We ran r2SCAN meta-GGA on a (0001) slab of Zr7N6F2 (P-3m1) and found that its surface energy is 0.0 J/m2.
We ran r2SCAN meta-GGA on a (110) slab of SrPt2Ge2 (P2_1/c) (remark: perhaps lowered by a distortion) and found that its surface energy is 1.0 J/m2.
We ran r²SCAN+rVV10 on a (001) slab of Na2AgSb2 (C2/m) and found that its surface energy is 0.5 J/m2.
We ran r2SCAN meta-GGA on a (101) slab of Cu3GaS4 (P222_1) and found that its surface energy is 0.6 J/m2.